1. VZnPt7 (space group Imm2): DFT-HSE06 theoretical E_gap 0.00 eV
2. Sr2Pd2Ag (space group P4/mbm), (100) surface, 7.4 Å film: DFT-r2SCAN surface formation energy 0.75 J m⁻²
3. TlHfS2F (space group P21/m), (010) facet, 5.5 Å film: SevenNet-l3i5 (machine-learned potential) surface formation energy 0.45 J m⁻²
4. SrCuGa2Al (space group I-4m2), (100) surface, 10.5 Å film: DFT-PBEsol theoretical E_gap 0.00 eV